With rev-vdW-DF2, we obtain for dissociation of adsorbed SiBrN(CH3)2 into SiN(CH3)2* and Br* on Si-terminated C54 TiSi2(111) a Si-Br bond length in the transition state (breaking bond) of 2.99 Å, a magnitude of the TS imaginary frequency with the slab atoms held fixed of 36 cm⁻¹, a q_ads(TS), net Bader charge of -0.47 e and a ZPE difference between transition state and initial state of -0.03 eV.